{"compound": "Cs5P5Se12", "space_group": "P-4, no. 81", "method": "r2SCAN+rVV10", "electrons per atom (filled shells, Cs 5p)": 6.0, "band centre from the valence band top (filled shells, Cs 5p) [eV]": -8.09, "electrons per atom (filled shells, P 3p)": 3.0, "electrons per atom (filled shells, Se 4p)": 4.6, "band centre from the valence band top (filled shells, Se 4p) [eV]": -2.18}
{"compound": "Pd3Bi", "space_group": "I4/mmm, no. 139", "method": "r2SCAN", "electrons per atom (filled shells, Pd 4d)": 9.4, "band centre from the Fermi level (filled shells, Pd 4d) [eV]": -2.68, "electrons per atom (filled shells, Bi 6s)": 1.7, "band centre from the Fermi level (filled shells, Bi 6s) [eV]": -11.23, "electrons per atom (filled shells, Bi 6p)": 3.0, "band centre from the Fermi level (filled shells, Bi 6p) [eV]": -4.34}
{"compound": "SrAmO4", "space_group": "Pbcm", "method": "r2SCAN", "electrons per atom (filled shells, Am 6d)": 1.5, "band centre from the valence band top (filled shells, Am 6d) [eV]": -4.05, "electrons per atom (filled shells, Am 5f)": 5.8, "band centre from the valence band top (filled shells, Am 5f) [eV]": -2.32, "electrons per atom (filled shells, O 2p)": 4.6, "band centre from the valence band top (filled shells, O 2p) [eV]": -3.09}
{"compound": "LiRu2B2", "space_group": "P4/mbm, no. 127", "method": "r2SCAN", "electrons per atom (filled shells, Ru 4d)": 7.3, "band centre from the Fermi level (filled shells, Ru 4d) [eV]": -3.56, "electrons per atom (filled shells, B 2p)": 2.4, "band centre from the Fermi level (filled shells, B 2p) [eV]": -5.08}
{"compound": "RbFeCr2O8", "space_group": "Pnma, no. 62", "method": "r2SCAN+U", "electrons per atom (filled shells, O 2p)": 4.7, "band centre from the valence band top (filled shells, O 2p) [eV]": -2.18}
{"compound": "Tl3Pu2TiSe6", "space_group": "C2/m, no. 12", "method": "r2SCAN+rVV10", "electrons per atom (filled shells, Ti 3d)": 2.6, "band centre from the valence band top (filled shells, Ti 3d) [eV]": -2.11, "electrons per atom (filled shells, Se 4p)": 4.5, "band centre from the valence band top (filled shells, Se 4p) [eV]": -2.94}
{"compound": "GaSnF4", "space_group": "C2/m, no. 12", "method": "r2SCAN", "electrons per atom (filled shells, Sn 5p)": 0.8, "band centre from the valence band top (filled shells, Sn 5p) [eV]": -3.88, "electrons per atom (filled shells, F 2p)": 5.6, "band centre from the valence band top (filled shells, F 2p) [eV]": -3.98}
{"compound": "Ni3InN", "space_group": "Pm-3m, no. 221", "method": "r2SCAN", "electrons per atom (filled shells, Ni 3d)": 8.8, "band centre from the Fermi level (filled shells, Ni 3d) [eV]": -2.08, "electrons per atom (filled shells, In 5s)": 1.2, "band centre from the Fermi level (filled shells, In 5s) [eV]": -7.26, "electrons per atom (filled shells, In 5p)": 2.4, "band centre from the Fermi level (filled shells, In 5p) [eV]": -4.04}
{"compound": "Sc2AuZn", "space_group": "Fm-3m, no. 225", "method": "r2SCAN", "electrons per atom (filled shells, Sc 3d)": 2.0, "band centre from the Fermi level (filled shells, Sc 3d) [eV]": -2.08, "electrons per atom (filled shells, Au 5d)": 9.5, "band centre from the Fermi level (filled shells, Au 5d) [eV]": -5.28, "electrons per atom (filled shells, Zn 3d)": 9.9, "band centre from the Fermi level (filled shells, Zn 3d) [eV]": -7.43}
{"compound": "Rb3K3Te4Se2", "space_group": "P-62m, no. 189", "method": "r2SCAN+rVV10", "electrons per atom (filled shells, Rb 4p)": 6.0, "band centre from the valence band top (filled shells, Rb 4p) [eV]": -11.07, "electrons per atom (filled shells, K 3p)": 6.0, "band centre from the valence band top (filled shells, K 3p) [eV]": -13.99, "electrons per atom (filled shells, Te 5s)": 1.8, "band centre from the valence band top (filled shells, Te 5s) [eV]": -10.16}
{"compound": "GaTaO4", "space_group": "Pbcn", "method": "r2SCAN", "electrons per atom (filled shells, Ga 4s)": 0.5, "band centre from the valence band top (filled shells, Ga 4s) [eV]": -5.97, "electrons per atom (filled shells, Ga 4p)": 0.7, "band centre from the valence band top (filled shells, Ga 4p) [eV]": -4.04, "electrons per atom (filled shells, Ta 5d)": 2.2, "band centre from the valence band top (filled shells, Ta 5d) [eV]": -3.67}
{"compound": "fluorite uranous oxide", "method": "r2SCAN+U", "electrons per atom (filled shells, U 6d)": 1.4, "band centre from the valence band top (filled shells, U 6d) [eV]": -5.13, "electrons per atom (filled shells, U 5f)": 2.7, "band centre from the valence band top (filled shells, U 5f) [eV]": -1.18, "electrons per atom (filled shells, O 2p)": 4.7, "band centre from the valence band top (filled shells, O 2p) [eV]": -4.19}
{"compound": "Y2MgFe", "space_group": "P4/mmm", "method": "r2SCAN", "electrons per atom (filled shells, Y 4d)": 2.4, "band centre from the Fermi level (filled shells, Y 4d) [eV]": -1.42, "electrons per atom (filled shells, Fe 3d)": 6.7, "band centre from the Fermi level (filled shells, Fe 3d) [eV]": -2.28}
{"compound": "HfZrPd", "space_group": "I4mm, no. 107", "method": "r2SCAN", "electrons per atom (filled shells, Hf 5d)": 3.0, "band centre from the Fermi level (filled shells, Hf 5d) [eV]": -1.88, "electrons per atom (filled shells, Zr 4d)": 3.1, "band centre from the Fermi level (filled shells, Zr 4d) [eV]": -1.67, "electrons per atom (filled shells, Pd 4d)": 9.2, "band centre from the Fermi level (filled shells, Pd 4d) [eV]": -3.87}
{"compound": "HfTiNb", "space_group": "C2/m, no. 12", "method": "r2SCAN", "electrons per atom (filled shells, Hf 5d)": 3.0, "band centre from the Fermi level (filled shells, Hf 5d) [eV]": -1.52, "electrons per atom (filled shells, Ti 3d)": 2.8, "band centre from the Fermi level (filled shells, Ti 3d) [eV]": -1.18, "electrons per atom (filled shells, Nb 4d)": 4.4, "band centre from the Fermi level (filled shells, Nb 4d) [eV]": -1.59}
{"compound": "Ca2ZrSnO6", "space_group": "R3, no. 146", "method": "r2SCAN", "electrons per atom (filled shells, O 2p)": 5.1, "band centre from the valence band top (filled shells, O 2p) [eV]": -1.45}